PBEsol run on 1T-TiSe₂ (P-3m1, No. 164), biaxial ε∥ = -0.8%, (0001) plane finished: density of states within about 0.2 eV of the Fermi level = 0.318 states/eV per atom, mean Fermi velocity = 4.093 10⁵ m/s
r2SCAN run on Ca2In3As3 (P4mm) finished: density of states within about 0.2 eV of the Fermi level = 0.291 states/eV per atom
LDA (VWN) run on cubic ordered MnHg₀.₅Cd₀.₅ (Fm-3m, No. 225), +2.4% [111] uniaxial strain finished: density of states within about 0.2 eV of the Fermi level = 0.622 states/eV per atom, mean Fermi velocity = 3.826 10⁵ m/s, largest spin moment on one atom = 3.776 μB
r2SCAN run on orthorhombic TiW intermetallic (Cmmm, No. 65), +3% [010] uniaxial strain finished: density of states within about 0.2 eV of the Fermi level = 1.286 states/eV per atom, mean Fermi velocity = 4.138 10⁵ m/s, uniaxial stress, positive in tension = 5.873 GPa